A copper-for-bismuth substitution in rhombohedral BiAlO3 (R3c) (on 1 of 8 sublattice sites) was studied in r2SCAN+rVV10, where its total spin magnetic moment of the cell equals 2 Bohr magnetons and its highest spin moment of any atom equals 0.849 Bohr magnetons.

A silver-for-zinc substitution in ZnAl2Se3Te (P1) (on 1 of 5 sublattice sites) was studied in PBEsol (remark: doubtful: the moment doesn't fit the electron count, so bands are partly filled on this k-mesh), where its total spin magnetic moment of the cell equals 0.583 Bohr magnetons and its highest spin moment of any atom equals 0.117 Bohr magnetons.

Within r²SCAN, Ta substituting for Hf in Y2HfO5 (C2/c) (1 in 4) is found to have a total spin magnetic moment of the cell of 1 Bohr magnetons and a highest spin moment of any atom of 0.406 Bohr magnetons.

Within PBEsol, an antimony-for-selenium substitution in Zn4SSeTe2 (I-4) (on 1 of 4 sublattice sites) (remark: doubtful) is found to have a total spin magnetic moment of the cell of 0.335 Bohr magnetons and a highest spin moment of any atom of 0.073 Bohr magnetons.

A tellurium-for-sulfur substitution (site 2 of 4) in VSn2NbS8 (P2/m) (on 1 of 16 sublattice sites) was studied in HISS, where its total spin magnetic moment of the cell equals 4 Bohr magnetons and its highest spin moment of any atom equals 1.833 Bohr magnetons.

An indium-for-niobium substitution in FeNbF6 (Fm-3m) (on 1 of 4 sublattice sites) was studied in r²SCAN, where its total spin magnetic moment of the cell equals 14 Bohr magnetons and its highest spin moment of any atom equals 3.688 Bohr magnetons.

Within r2SCAN+D3(BJ), a neutral fluorine vacancy (site 2 of 2) in SnI2O6F2 (P21) (44 atoms/cell) is found to have a total spin magnetic moment of the cell of 1 Bohr magnetons and a highest spin moment of any atom of 0.134 Bohr magnetons.

A neutral fluorine self-interstitial in NaBiF6 (R-3) (32 atoms/cell) was studied in r²SCAN, where its total spin magnetic moment of the cell equals 1 Bohr magnetons and its highest spin moment of any atom equals 0.541 Bohr magnetons.

Li substituting for C in rhombohedral graphite (C) (R-3m) (1 in 64) was studied in rVV10 (remark: doubtful: the moment doesn't fit the electron count, so bands are partly filled on this k-mesh), where its total spin magnetic moment of the cell equals 2.797 Bohr magnetons and its highest spin moment of any atom equals 0.315 Bohr magnetons.

Sb substituting for Pb in YCuPbS3 (Pnma) (1 in 8) was studied in r2SCAN+rVV10, where its total spin magnetic moment of the cell equals 1 Bohr magnetons and its highest spin moment of any atom equals 0.358 Bohr magnetons.

Within r²SCAN, H substituting for O (6-fold site) in tetragonal SrTiO3 (I4/mcm) (1 in 24) (remark: doubtful: the moment doesn't fit the electron count, so bands are partly filled on this k-mesh) is found to have a total spin magnetic moment of the cell of 0.628 Bohr magnetons and a highest spin moment of any atom of 0.089 Bohr magnetons.

Within GAM, a lead-for-indium substitution in HInO2 (P213) (on 1 of 8 sublattice sites) (remark: doubtful: the moment doesn't fit the electron count, so bands are partly filled on this k-mesh) is found to have a total spin magnetic moment of the cell of 0.531 Bohr magnetons and a highest spin moment of any atom of 0.133 Bohr magnetons.

A bismuth-for-molybdenum substitution (site 2 of 2) in Mo3VS6Se2 (P-6m2) (on 1 of 9 sublattice sites) was studied in TASK (remark: doubtful: the moment doesn't fit the electron count, so bands are partly filled on this k-mesh), where its total spin magnetic moment of the cell equals 3.398 Bohr magnetons and its highest spin moment of any atom equals 1.266 Bohr magnetons.

Within r²SCAN, Ru substituting for In in zinc-blende InSb (F-43m) (1 in 16) is found to have a total spin magnetic moment of the cell of 1 Bohr magnetons and a highest spin moment of any atom of 0.629 Bohr magnetons.

As substituting for Se in Mg4SeTe3 (R3m) (1 in 4) was studied in AM05, where its total spin magnetic moment of the cell equals 1 Bohr magnetons and its highest spin moment of any atom equals 0.506 Bohr magnetons.

Within LAK, a neutral Sb-on-Br antisite in CsSrSbBr6 (P312) (27-atom cell) is found to have a total spin magnetic moment of the cell of 2 Bohr magnetons and a highest spin moment of any atom of 0.678 Bohr magnetons.